Computed values

When Zr(OEt)4 adsorbed on α-cristobalite SiO2(101) with 4.9 single silanols per nm² (coverage 0.61 per nm², intact) is calculated with RPBE-D3//r2SCAN+rVV10 (remark: the same calculation in r2SCAN+rVV10 missed its lab check; counts from the monomer, though the vapour can be largely dimers), the adsorption energy (negative if bound) is -1.25 eV.
When the AsH₃/Ge(100) adsorption system, bare p(2×2) substrate with buckled dimers (molecular adsorption, coverage 0.78 nm⁻²) is calculated with r2SCAN+rVV10 (remark: at best metastable, as a reacted form is lower in r2SCAN+rVV10), the shortest interfacial As-Ge bond, adsorbate As to substrate Ge is 2.53 Å and the largest As-H bond length change, adsorbed minus free molecule is -0.014 Å.
We ran r2SCAN-D4/SMD//B3LYP-D4 on the aqueous-phase reaction of H2O with GeH₂(GeH₃)-GeH₃ (Ge cluster model) that breaks the Ge-Ge bond (+3 explicit H2O, pure H2O, direct, no adduct) (remark: this method missed its lab check; rough, as its top isn't a saddle; ωB97M-V's barriers for Ge and SiGe are far above those from measured etch rates) and found that its activation free energy at 25 °C (largest rise from the reactants or any earlier minimum) is 170.7 kJ mol⁻¹ and its log10 of the Eyring rate constant per bond (s⁻¹) in pure water at 25 °C is -17.1.
We ran one-shot HSE06 on r2SCAN+rVV10 orbitals and geometries on a free-standing (001) slab of polar orthorhombic (Pca21) HfO₂ with 6 cation layers (bulk P ∥ c, 1 H₂O/face taken up in a 26 Å² cell, P+ and P− faces as cut) (remark: not checked against measurements; the film left that phase as it relaxed, and what it became depends on the search; sensitive to the arrangement of H; the k-mesh can miss a band edge) and found that its ionisation potential at the positive polar surface is 7.57 eV, its ionization potential of the negatively polarized surface is 7.57 eV, its electron affinity (positive polarization face) is 1.76 eV, its P− surface electron affinity is 1.76 eV and its calculated electronic band gap (counting any surface states) is 5.80 eV.
When the I1 stacking fault on (0001) in ZnO (P6₃mc, no. 186) (biaxially stretched by 2% in the plane) is calculated with HSE06 on r2SCAN geometries (remark: not checked against measurements), the fault energy per unit area is 58.8 mJ/m².
When interstitial Os in diamond cubic Si (Fd-3m) (charge -1, spin 1/2, about D2d symmetry, nucleus: Os with 10 Si at 2.46 to 2.71 Å, part of the defect and with the most spin) is calculated with r2SCAN on HSE06 geometries (remark: transition-metal guests' couplings missed their lab check; the orbital term is left out, and may be large; the isotropic part lacks core polarization; in a test radical the isotropic part was over 25% off the all-electron value), the b(¹⁸⁹Os) (with A∥ = a + 2b) is -22.4 MHz.
When Ru on the Zr site (Ru_{Zr}) in baddeleyite (ZrO₂) is calculated with DD-RSH-CAM (remark: less sure for a partly filled d or f shell), the charge-state transition level (-2/-4) referenced to the VBM is 5.93 eV and the charge-state transition level (-2/-4) under the CBM is 0.36 eV.
We ran harmonic transition-state theory on rev-vdW-DF2 on the splitting of surface-bound CH₃C(O)₂CHC(CH₃)O into surface-bound acac and one O adatom on the (111) face of iridium (acac: acetylacetonate) (remark: this method missed its lab check on barriers) and found that its log10 of the forward rate constant in s⁻¹ at 200 °C is 4.8, its log10 of the forward rate constant in s⁻¹ at 300 °C is 6.2, its log10 of the forward rate constant in s⁻¹ at 400 °C is 7.1 and its log10 of the reverse rate constant in s⁻¹ at 300 °C, per site at unit coverages is 4.1.
We ran r2SCAN-D4/SMD//B3LYP-D4 with 12 explicit outer waters on the aqueous equilibrium [WO3(OH)]⁻ + H2O2 ⇌ [WO2(O2)(OH)]⁻ + H2O (ligand, in any protonation state: peroxide) (remark: not checked against measurements, and ωB97M-V/SMD's mean absolute error on binding constants is 1.8 log units) and found that its decimal logarithm of the equilibrium constant K at 25 °C is 4.0.
We ran PBE0-D3(BJ)//ωB97X-D3(BJ) on the gas-phase dissociative electron attachment e⁻ + MgF(NH2) → MgF⁻ + NH2 (remark: not checked against measurements) and found that its thermodynamic threshold (T = 0 K) is 2.01 eV.
We ran scalar-relativistic CCSD(T) on a free pair of neutral vanadium and iron atoms (head-on approach along the lowest potential curve found, at the stated c.m. energy) (remark: not checked against measurements) and found that its closest-approach distance at 30 eV is 1.082 Å, its closest-approach distance at 100 eV is 0.877 Å, its closest-approach distance at 300 eV is 0.688 Å, its closest-approach distance at 1000 eV is 0.509 Å and its closest-approach distance at 3000 eV is 0.3454 Å.
When the reaction Si-O + H2O → Si-OH + H-O of one molecule with one Si-O bond in organosilicate glass (SiCOH) with one methyl group to each Si (modelled as Si22C22O33H66) (at one 1.62 Å bond picked as typical, with the attacked Si bonded to 3 O and 1 C, and the leaving O to 2 Si at an angle of 168° to the bond, at the transition state) is calculated with r2SCAN+rVV10 (remark: the glass is a bond-switching model), the imaginary frequency ν‡ with the rest of the glass network frozen is 523 cm-1, the distance between the attacked Si and the leaving O is 2.11 Å, the distance between the attacked Si and the O of the molecule is 1.77 Å, the separation of the migrating hydrogen from the molecule-derived oxygen is 1.08 Å and the internuclear distance r from the migrating H to the leaving-group O is 1.37 Å.
When LaPd2Al2 (P4/nmm) (r2SCAN structure) is calculated with HSE06, the resistivity–mean free path product for transport along a, constant-λ approximation is 9.55 ×10⁻¹⁶ Ω m², the ρ₀λ product along c (constant mean free path approximation) is 37.8 ×10⁻¹⁶ Ω m² and the ρ·λ (constant-MFP model, with ρ taken as 3/Tr σ) is 12.7 ×10⁻¹⁶ Ω m².
When the elementary step *SiIOC(CH₃)(CHC(CH₃)(O)) → *acac + *SiI over Si-terminated RhSi(011) (MnP-type cell with b < a < c) (acac: acetylacetonate) is calculated with rev-vdW-DF2, the d(O–Si) at the transition state for the bond being cleaved is 2.20 Å, the magnitude of the TS imaginary frequency with the slab atoms held fixed is 85 cm-1, the net atomic Bader charges summed over the adsorbate in the transition state is -0.50 e and the ΔZPE‡ (forward) is -0.06 eV.
When LaOsGe₃ (I4mm, no. 107) (after r2SCAN structural relaxation) is calculated with PBEsol, the average Fermi velocity is 5.35 ×10⁵ m/s.
We ran HSE06 on chlorine substituting for oxygen in amorphous indium gallium oxide with In:Ga = 2:1 (remark: a learned potential made the glass; not checked against measurements; some sites trap no further electrons; some of its traps are shallow in r2SCAN, and may ionise in a larger cell) and found that its σ of ε(+1/-1) over sites is 0.31 eV.
We ran r²SCAN on B segregated interstitially to the Σ9 (114)[11̄0] STGB in bcc Mo (boundary decorated with one B atom per 0.21 nm², elongated along its normal at 0 K with the cross-section held fixed, bicrystal cell of 36 sites, smallest width 4.5 Å, interboundary distance 14 Å) and found that its mean lateral stress (at the highest normal stress, tension positive) is 24.2 GPa and its shear stress on the boundary plane (at the highest normal stress) is 0.0 GPa.
When the gas-phase dissociation GaBr3(thf) → GaBr2(thf) + Br (thf: tetrahydrofuran) is calculated with r2SCAN-D4//ωB97X-D3(BJ) (remark: not checked against measurements), the bond dissociation energy (BDE) at 0 K is 3.81 eV.
When F on C's site in C (Fd-3m) (charge -1, 2 unpaired electrons, no free-carrier scattering, 1e20 defects/cm³) is calculated with HSE06 (partly with r2SCAN force constants) + T-matrix and Boltzmann transport (remark: the same calculation in r2SCAN missed its lab check on dopants that give free carriers; leaves out scattering by the defect's spin or reorientation; from a small supercell, whose images affect the defect strongly), the κ_lat at 300 K with boundary scattering (L = 20 nm) is 62.9 W/m-K, the κ_lat at 300 K with boundary scattering (L = 100 nm) is 164 W/m-K and the κ_lat at 300 K with boundary scattering (L = 1000 nm) is 311 W/m-K.
We ran r²SCAN on Sc_Cu at the (111) intrinsic stacking fault in Cu (Fm3̄m, no. 225) and found that its Q_Bader(Sc), site nearest the fault plane is 1.52 e, its nearest-neighbour distance of Sc at the site closest to the fault plane is 2.604 Å, its Bader charge on Sc in the bulk-like region far from the fault is 1.51 e, its shortest interatomic distance to Sc at a site far from the fault is 2.602 Å and its ΔV_rel at a site remote from the fault plane is 9.4 Å³.
When BaCu₂As₂ (I4/mmm, no. 139) (after r2SCAN structural relaxation) is calculated with PBEsol + Boltzmann transport with a constant mean free path (remark: the same calculation in r2SCAN missed its lab check), the normal Hall coefficient at 295 K (low field along a, negative for n-type conduction) is 0.791 ×10⁻¹⁰ m³/C, the initial slope dρ_H/dB of the ordinary Hall resistivity at 295 K for B ∥ c (negative if electron-like) is 1.00 ×10⁻¹⁰ m³/C and the ordinary ⟨RH⟩ (295 K, B → 0, orientation average) is 0.862 ×10⁻¹⁰ m³/C.
When an O atom (bonded to 2 Si at 1.70 to 1.74 Å and 1 Hf at 2.27 Å; 3.7 Å from the defect's centre; 0.1 Å into the amorphous HfO2 from the interface) at an O vacancy (charge +2; 3.1 Å into the amorphous SiO2 from the interface) in a stack of a-HfO₂/a-SiO₂ stack is calculated with HSE06 ΔSCF (remark: atoms' shifts narrowly missed their lab check; one small model of the interface; includes a wider rearrangement of the stack), the O 1s binding energy shift relative to the average inside the defect-free amorphous HfO₂ is 2.66 eV.
When SiI₃OC(CH₃)(CHC(CH₃)(O)) adsorbed at the PtSi(011) facet terminated by silicon atoms (cell edges ordered b < a < c) is calculated with RPBE//rev-vdW-DF2 (remark: the same calculation in rev-vdW-DF2 missed its lab check; a lower, chelated state may have been missed), the adsorption energy E_ads (negative = bound) is -0.89 eV and the formation energy with respect to gaseous CH₄, H₂O, SiH₄, HI and H₂ is 3.54 eV.
When the entrance complex for the GaF₂ + SiH₃F abstraction channel of the gas-phase GaF₃ + SiH₃ reaction (spin multiplicity 2) is calculated with PBE0-D3(BJ)//ωB97X-D3(BJ) (remark: not checked against measurements), the enthalpy at 298 K with respect to the infinitely separated reactants is -51.7 kJ mol⁻¹.